| crystal | space group | method | elastic-constant Debye temperature T_D [K] |
|---|---|---|---|
| sodium lanthanum tantalum sulfide (NaLa2TaS6) | No. 14 | MACE-MPA-0+D3(BJ) (machine-learned potential) | 291.0 |
| MgPb4S4Se | C2/m | PBEsol | 232.1 |
| zirconium(IV) sulfide | No. 12 | r²SCAN | 341.4 |
| TaNb5 | Cmmm | r²SCAN | 248.8 |
| Al4O10SiZr | No. 38 | MACE-MPA-0+D3(BJ) (machine-learned potential) | 691.9 |
| radium lanthanum bismuth oxide (Ra2LaBiO6) | No. 12 | r²SCAN | 275.3 |
| Br3Cl3STl2 | No. 42 | LC-ωPBE | 137.2 |
| K3MgCdBiO6 | C2 | HSEsol | 413.7 |
| magnesium cadmium zinc selenide (Mg2CdZnSe4) | No. 160 | PBEsol | 222.4 |
| gold rhodium oxide (AuRhO2) | No. 166 | LDA | 310.3 |
| LaNiCuZn | R3m | PBEsol | 264.4 |
| Cd3S2Se2Sn | No. 65 | rev-vdW-DF2 | 256.5 |